Computed values

Formula, Symmetry, System, Functional, Remark, Result
hexagonal Na3Ca3InP4, P63mc, -, DFT-r2SCAN, -, position of the strongest Raman peak 149 cm⁻¹; area percentage of the strongest Raman peak 46; Raman efficiency (strongest line) 1200 ×10⁻⁹ per cm per sr; sum of the scattering efficiencies of all Raman lines 2600 ×10⁻⁹ per cm per sr; isotropic average of the electronic dielectric tensor 6.59
triclinic AsTeSe2, P1, conduction electrons, r2SCAN + spin-orbit coupling, "The undoped crystal's own electrons and holes change the coefficient by 10 μV/K or more up to 10¹⁸ per cm³ at 900 K, and the second set's often at heavier doping and lower temperature too. Those values hang on the gap, and on giving electrons and holes the same relaxation time. r2SCAN usually makes a gap too narrow. HSE06 gives these bands a gap of 1.35 eV", thermoelectric power (TEP) at 300 K with doping of 1e+18 per cubic centimetre -533 μV/K; thermoelectric power (TEP) at 300 K with doping of 1e+19 per cubic centimetre -337 μV/K; thermoelectric power (TEP) at 300 K with doping of 1e+20 per cubic centimetre -158 μV/K; thermoelectric power (TEP) at 300 K with doping of 1e+21 per cubic centimetre -53 μV/K